Simulation summary

- Ti₃HfO₈ in Pm, no. 6, (001) in-plane biaxial strain of +2%, no out-of-plane cell relaxation: GGA-PBE mean electron mass 1.18 electron masses
- BiSi₂NbO₈ in I4̄m2, no. 119, [001] axis strained uniaxially by +1.5%: GGA-PBEsol mean electron mass 1.27 electron masses